Simulation summary

## CaCu2Si (P63/mmc), Ag_Cu, site fraction 1/16
optB88-vdW results
remark: doubtful: it includes the strain energy of another functional's geometry
energy of substitution: 0.4 eV

## Ba2CdP2 (Cmc21)
vdW-DF-C09 results
calculated minimum direct band gap: 0.649 eV

## MgY2Sc (P4/mmm), (110) facet, 7.4 Å thick film
PBEsol results
γ_surf: 1.1 J/m2

## Li6CuB4O10 (P1), neutral O vacancy (site 4 of 10), 42-atom cell
PBEsol+U results
net spin magnetisation per cell: 0.000 μ_B
largest atomic spin magnetic moment: 0.000 μ_B

## Sn2SiGeO8 (C2), Sn_i^0, 24-atom supercell, elemental reference states
WC results
remark: doubtful: it includes the strain energy of another functional's geometry
defect formation enthalpy ΔHf: -0.1 eV

## SnTaVS6 (Cm), sheet, 1 layer
LDA results
remark: doubtful
work function Φ: 6.0 eV

## AgVF6 (R-3), v_Ag^0, 32 atoms per supercell
N12 results
calculated widest DOS gap near the Fermi level EF: 1.155 eV
calculated energy of the lowest unoccupied state relative to the highest occupied state: 0.000 eV

## Y2CuAl7 (P4mm), V_Al^0 (site 2 of 5), 30 atoms per supercell
LDA results
DOS within ~0.4 eV of EF: 0.340 states/eV per atom

## ZrSnSSe3 (Pmn21), 2D sheet, 1 monolayer
r2SCAN+D3(BJ) results
heat of formation: -0.9 eV per atom

## Mg6CrNiO8 (P4/mmm), neutral O vacancy (next to 2 Cr and 4 Mg), 32-atom cell
HSE06 results
DOS within ~0.4 eV of EF: 0.051 states/eV per atom
spin polarization near the Fermi level: -21.17 %
net spin magnetisation per cell: 10.86 μ_B
largest atomic spin magnetic moment: 3.205 μ_B

## Au5Ag4Zn4 (P-1)
r2SCAN results
remark: doubtful
DOS within ~0.4 eV of EF: 0.297 states/eV per atom

## RhAsP (P21/c)
r2SCAN results
effective mass of electrons: 1.86 m₀